Computed values

| formula | space group | case | theory | ionisation energy [eV] |
|---|---|---|---|---|
| Bi3PS3(100) surface | #11 | S-terminated, with Bi beneath, from the bulk band edges | HSE | 5.35 |
| SrB4S7(100) surface | #31 | BS2-terminated, with S beneath, from the bulk band edges | r²SCAN | 6.22 |
| cesium tungstate(100) surface | #62 | Cs-terminated, with 3 O, W and CsO beneath, from the bulk band edges | r²SCAN | 6.46 |
| Sr2SnS5 | P21212 | (041) surface, ending in S (out of SnS5) over Sr4S3, 2 S, SnS4 (out of SnS5) and Sn, from the bulk band edges | r²SCAN | 5.35 |
| 2H-silver cobalt oxide(10-11) surface | #194 | terminated by half a layer of Co, with O beneath, from the bulk band edges | r²SCAN+U | 5.18 |
| SrGaGeH | P3m1 | (01-11) surface, ending in H over Ge, from the bulk band edges | HSE | 4.21 |
| hexagonal BaTiO3 | P63/mmc | (10-10) surface, ending in half a plane of Ba2Ti2 over O, from the bulk band edges | HSE | 4.20 |
| ordered Mg0.75Zn0.25O(211) surface | #215 | terminated by half a layer of Mg2O2, with MgZnO2 beneath, from the bulk band edges | HSE | 6.94 |